Computed values

Formula & Symmetry & System & Method & Remark & Result \\
\hline
InGaZnO$_4$ & P2/m & H–O defect pair (H$_{i}$–O$_{i}$), cations ordered, energetically most favourable configuration at each charge & HSE & not checked against measurements & change in defect formation energy at -1.5% volumetric strain under hydrostatic deformation, charge state -1, Fermi level at the VBM 211 meV; change in defect formation energy at +1.5% volumetric strain under hydrostatic deformation, charge state -1, Fermi level at the VBM -213 meV; strain-induced shift in formation energy under +2% in-plane biaxial strain on (001), q = -1, E$_F$ = E$_{VBM}$ -493 meV; ΔE$_f$ (q = -1, E$_F$ = E$_{VBM}$) at -1% strain under uniaxial stress along [100] 68 meV; ΔE$_f$ (q = -1, E$_F$ = E$_{VBM}$) at +1% strain under uniaxial stress along [100] -67 meV \\
bare W(110) & - & reaction [C5H7O2]* + MoOF4 → F* + [C5H7O2]MoOF3* at a full inhibitor layer of acetylacetone (enol) (bound by Hacac → C5H7O2* + ½ H2; 2.7 per nm²), 1.48 nm² cell, gas at 10 Pa & transition-state theory on optB88-vdW//r²SCAN+rVV10 & not checked against measurements; an unconfirmed saddle; the adsorbed precursor is ionized, so this holds only at about one per cell; the product can fall back, so it assumes a further step that takes 1 s; with estimated vibrations & log10 of the net rate per site in s⁻¹ at 250 °C, ignoring competing reactions -13.0; log10 of the net rate per site in s⁻¹ at 400 °C, ignoring competing reactions -13.2; log10 of the net rate per site in s⁻¹ at 550 °C, ignoring competing reactions -13.2 \\